a free-standing (001) film of 4 cation layers cut from polar orthorhombic (Pca21) HfO2, polar axis c, with 1 × (OH⁻ added on the positive face and H⁺ added on the negative face) per 26 Å² cell / r2SCAN+rVV10 (remark: not checked against measurements) / mean cation–O bond length for 2-coordinate O on the positively polarized surface 1.99 Å / average Bader charge of 2-fold coordinated O on the positive polar surface -1.28 e / mean cation–O bond length for 4-coordinate O on the positively polarized surface 2.20 Å / average Bader charge of 4-fold coordinated O on the positive polar surface -1.36 e / average cation–OH bond length for 2-fold coordinated OH on the positive polar surface 2.23 Å / average Bader charge of OH coordinated to 2 cations on the positively polarized surface -0.70 e